crystal, space group, method, static dielectric constant
BaNbSbO6, "Cm, #8", r²SCAN, 13.0